We ran HSE06 ΔSCF on r²SCAN+rVV10 geometries on a C atom (in a molecule with no bond to the surface; bonded to 3 H and Hf) of intact adsorbed Hf(MeCp)2Me(OMe) on (101) face of alpha-cristobalite SiO2 with 2.4 O-bound trimethylsilyl groups and 2.4 OH groups per square nanometre (adsorbed at an areal density of 0.61/nm²) (remark: not checked against measurements; one of several forms of this termination) and found that its core-level C 1s binding-energy shift (relative to C bonded to 3 H and Hf in gaseous Hf(MeCp)2Me(OMe)) is -0.69 eV. We ran r²SCAN ΔSCF on r²SCAN+rVV10 geometries on a C atom (bonded to H and 3 F) of intact adsorbed CHF3 on amorphous HfO2 with 6.7 F per nm² (coverage 0.84 per nm²) (remark: not checked against measurements; one small patch, and a learned potential made the glass; the surface is metastable, as it has a lower form; less sure, as electrons probably drifted into a level that the hole pulls down) and found that its core-level C 1s binding-energy shift (relative to C bonded to H and 3 F in gaseous CHF3) is -0.53 eV and its final-state (screening) part of the C 1s shift (relative to C bonded to H and 3 F in gaseous CHF3) is -1.56 eV.